crystal, case, method, remark, result
TiNiSi-type LaPtSn, "r²SCAN geometry, b < a < c setting", r²SCAN + Boltzmann transport with a constant mean free path, not checked against measurements, "[ρ(B) − ρ(0)]/ρ(0) (orbital, B ⊥ J, mean of three axes, Bλ = 100 T nm) 2.4 %; [ρ(B) − ρ(0)]/ρ(0) (orbital, B ⊥ J, mean of three axes, Bλ = 1000 T nm) 51 %; orbital Δρ/ρ (B ∥ I, three-axis average, Bℓ = 100 T nm) 1.2 %; orbital Δρ/ρ (B ∥ I, three-axis average, Bℓ = 1000 T nm) 22 %"
CH2OH dissociation into CH2 and OH on the Si-terminated (011) surface of MnP-type RhSi (lattice axes b < a < c), -, optB88-vdW//rev-vdW-DF2, the same calculation in rev-vdW-DF2 missed its lab check, activation energy (Ea) relative to the adsorbed reactant state 0.43 eV
clean (100) facet of TiN, "ordered monolayer of the thiol C12H10S (R-SH → RS* + ½ H2, R = biphenyl-4-yl)", r²SCAN+rVV10 on rev-vdW-DF2 geometries, this kind of calculation missed its lab check, "surface coverage that minimizes the energy per molecule (out of 3.2, 3.74 and 4.48) 3.20 molecules/nm²"
polar o-ZrO2 with 6.25% of the cations replaced by Y and 1.56% of the O sites left vacant as compensation, "(001) film, -2% biaxial strain, Zr30Y2O63 SQS cell, single domain, axis 1 = long axis, axis 3 ∥ P (fluorite reference)", PBEsol, not checked against measurements, elastic tensor component C44 78 GPa; elastic tensor component C55 81 GPa; elastic tensor component C66 121 GPa
amorphous SiO2 with 4.1 OH per nm², "(cyclopentadienyl)tris(dimethylamido)hafnium adsorbed on a full inhibitor layer of trimethoxy(phenyl)silane (bound by SiPh(OMe)3 + H* → SiC8H11O2* + CH4O; 2.1 per nm²), 1.45 nm² cell", ωB97M-V//r²SCAN+rVV10, not checked against measurements; one patch of a glass that a learned potential made; the slab has a lower form, non-dissociative adsorption energy (negative if bound) -0.87 eV
additional Zn atom in carbon-doped oxide (SiCOH) with one methyl per Si atom, "q = +1, EF = Eg/2 above the VBM, average of the lowest-energy sites of all cells", PBEsol on r²SCAN geometries, not checked against measurements; the glass is a bond-switching model, solution energy with respect to elemental bulk Zn 2.76 eV; formation energy with μ_Zn set to the energy of an isolated Zn atom 1.18 eV
adsorbed Cu cluster of size n = 3 on Ti(0001), "lowest-energy isomer identified, without surface reaction", PBEsol, the same calculation in r2SCAN+rVV10 missed its lab check; the program warned about an electronic state; the slab's magnetism may be an artefact, "average adatom–adatom binding energy per atom of the cluster, isolated-adatom reference (positive = attractive) 0.16 eV; energy to remove one atom from the cluster as an isolated adatom 0.25 eV; ΔE per atom relative to bulk metal 0.03 eV; binding energy per atom relative to free atoms (positive = bound) 4.04 eV"
6-atom gold cluster on the bare (0001) face of β-Si3N4, most stable three-dimensional or standing geometry, r²SCAN+rVV10, "the surface is metastable, as it has a lower form", "minimum Au-Au interatomic distance in the cluster 2.53 Å; shortest distance to a surface N atom 2.08 Å; sum of the Bader charges of the cluster atoms -0.66 e; Σm_Hirshfeld over the cluster atoms (spin only) 0.0 Bohr magnetons; adhesion energy of the cluster to the support, without cluster relaxation energy (positive = attractive) 9.78 eV"